formula; space group; system; method; remark; result; measured
ordered Sn0.5Ge0.5O2; Cmmm; under biaxial strain of +1% in the (001) plane; CHGNet 0.3.0 (machine-learned potential); -; lowest optical phonon at the zone centre (negative if imaginary) 97.14 cm⁻¹; -
CuAu-ordered Al0.5Ga0.5As; P-4m2; -; GGA-PBE; -; lowest optical phonon at the zone centre (negative if imaginary) 85.94 cm⁻¹; -
SrPbTi2O6; Pmm2; -; MACE-MPA-0 (machine-learned potential); -; lowest optical phonon at the zone centre (negative if imaginary) 67.32 cm⁻¹; -
rocksalt ZnO; -; biaxially strained by +4.5% in the (001) plane, cell otherwise fixed; GGA-PBE; doubtful; "lowest optical phonon at the zone centre (negative if imaginary) -41.12 cm⁻¹; mean electronic relative permittivity 6.171"; unstrained ZnO (P63mc): electronic permittivity 3.7
Ca3Y3Sn2; Pmmm; -; GGA-PBE; -; lowest optical phonon at the zone centre (negative if imaginary) 65.77 cm⁻¹; -
ordered Mg0.8Cd0.2O; Immm; at 8 GPa; GGA-PBEsol; -; lowest optical phonon at the zone centre (negative if imaginary) 109.3 cm⁻¹; -
Ta3Zr5Si8; Pmm2; -; PET-OMat-S (machine-learned potential); -; lowest optical phonon at the zone centre (negative if imaginary) -65.94 cm⁻¹; -
ordered Ge0.25Si0.75; P-4m2; -; PET-OMat-S (machine-learned potential); -; lowest optical phonon at the zone centre (negative if imaginary) 127.4 cm⁻¹; -
Si2CGe; P-4m2; biaxially strained by +2% in the (001) plane, cell otherwise fixed; PBE+D3(BJ); -; lowest optical phonon at the zone centre (negative if imaginary) 151.5 cm⁻¹; -
AsTaS4; Cmmm; -; MACE-MPA-0 (machine-learned potential); -; lowest optical phonon at the zone centre (negative if imaginary) -85.05 cm⁻¹; -
Al3InN4; Pm-3m; at 3 GPa; DFT-LDA; -; "lowest optical phonon at the zone centre (negative if imaginary) 192.0 cm⁻¹; mean electronic relative permittivity 5.878"; -
HgMgSeTe; R3m; -; SevenNet-l3i5+D3(BJ) (machine-learned potential); -; lowest optical phonon at the zone centre (negative if imaginary) 26.81 cm⁻¹; -
rocksalt NaH; -; under biaxial strain of +1% in the (001) plane; DFT-LDA; -; "lowest optical phonon at the zone centre (negative if imaginary) 522.0 cm⁻¹; mean electronic relative permittivity 3.339"; -
AsSbSTe2; R3m; at 4 GPa; PBE+D3(BJ); -; lowest optical phonon at the zone centre (negative if imaginary) 57.87 cm⁻¹; -
MoSeTe; P-6m2; +0.75% strain applied along the [1-100] axis; PBE+D3(BJ); -; lowest optical phonon at the zone centre (negative if imaginary) 31.08 cm⁻¹; -
CaMnBi2; I-4m2; -; PET-OMat-S (machine-learned potential); -; lowest optical phonon at the zone centre (negative if imaginary) 26.95 cm⁻¹; -
AgAlTe2; P-3m1; under biaxial strain of +3% in the (0001) plane; GGA-PBEsol; -; lowest optical phonon at the zone centre (negative if imaginary) 62.59 cm⁻¹; -
Y2GeSiO7; Cm; -; GGA-PBE; -; "lowest optical phonon at the zone centre (negative if imaginary) 89.22 cm⁻¹; mean electronic relative permittivity 3.345"; -
w-InN; -; biaxially strained by -2.25% in the (0001) plane, cell otherwise fixed; GGA-PBEsol; -; lowest optical phonon at the zone centre (negative if imaginary) 77.71 cm⁻¹; -
Fe3Sn; Fm-3m; -; PET-OMat-S (machine-learned potential); -; lowest optical phonon at the zone centre (negative if imaginary) 163.3 cm⁻¹; -
RuCo11; Pmm2; -; MACE-MPA-0 (machine-learned potential); -; lowest optical phonon at the zone centre (negative if imaginary) 75.33 cm⁻¹; -
ordered SnPbSe1.5Te0.5; P4/mmm; -; PET-OMAD-S (machine-learned potential); -; lowest optical phonon at the zone centre (negative if imaginary) -60.52 cm⁻¹; -
hexagonal CdSe; -; biaxially strained by +1.6% in the (0001) plane, cell otherwise fixed; PET-MAD-S 1.6 (machine-learned potential); -; lowest optical phonon at the zone centre (negative if imaginary) 35.15 cm⁻¹; -
Ag; P6/mmm; -; GGA-PBEsol; -; lowest optical phonon at the zone centre (negative if imaginary) -54.40 cm⁻¹; -